DFT results

lead titanium fluoride PbTiF6 (No. 225), +3% uniaxial strain along [001] by r2SCAN meta-GGA -> lowest zone-center optical phonon frequency (negative if imaginary) -27.38 cm-1, average electronic part of the relative permittivity 2.352, zero-frequency electronic refractive index (directional average) 1.534
NaHgSbTe4 (No. 82) by HSE06 hybrid DFT -> lowest zone-center optical phonon frequency (negative if imaginary) 20.10 cm-1
Mn2HgSeTe2 (Cm) by r2SCAN meta-GGA (remark: not the ground state) -> lowest zone-center optical phonon frequency (negative if imaginary) 30.19 cm-1
AgGa3As2Se2 (No. 115), +1.2% biaxial strain in the (110) plane by PET-MAD-S 1.6+D3(BJ) (machine-learned potential) -> lowest zone-center optical phonon frequency (negative if imaginary) 34.11 cm-1
Fe3Al (Fm-3m), +3.6% biaxial strain in the (111) plane by DFT (PBEsol) -> lowest zone-center optical phonon frequency (negative if imaginary) 175.3 cm-1
LaPdAgGa2 (I-4m2) by DFT (PBEsol) -> lowest zone-center optical phonon frequency (negative if imaginary) 52.89 cm-1
TiCu3 intermetallic (No. 221) by EAM (force field) -> lowest zone-center optical phonon frequency (negative if imaginary) 143.3 cm-1
Ca4AsSeSCl (I-4m2), -1% uniaxial strain along [100] by r2SCAN meta-GGA -> lowest zone-center optical phonon frequency (negative if imaginary) 93.82 cm-1, average electronic part of the relative permittivity 5.268, zero-frequency electronic refractive index (directional average) 2.295
CsNaS (P-6m2) by vdW-DF-cx -> lowest zone-center optical phonon frequency (negative if imaginary) 76.75 cm-1
magnesium cadmium zinc oxide Mg2CdZnO4 (No. 115) by DFT (PBEsol) -> lowest zone-center optical phonon frequency (negative if imaginary) 77.05 cm-1, average electronic part of the relative permittivity 4.205, average κ_L at 300 K 20.57 W/(m K), lattice thermal conductivity perpendicular to the c axis at 300 K 25.68 W/(m K), c-axis lattice thermal conductivity at 300 K 10.34 W/(m K), lattice thermal conductivity (κ_xx + κ_yy + κ_zz)/3 at 300 K with one isotope per element 21.82 W/(m K)
Cs2SbOCl5 (No. 107) by HSE06 hybrid DFT -> lowest zone-center optical phonon frequency (negative if imaginary) -31.90 cm-1
SrCaOTe (No. 186) by vdW-DF2 -> lowest zone-center optical phonon frequency (negative if imaginary) 46.56 cm-1